DFT results

At the DFT-HSE06 level, Y7Pd2Se2(0 1 0) [Imm2] (22.7 Å film) shows a DOS near E_F (about ±0.2 eV) of 0.711 states/eV per atom.